Computed values

## ordered Hg₀.₅Cd₀.₅Te (P3m1)
rVV10 results
remark: without LO-TO splitting
highest zone-center phonon frequency: 146 cm-1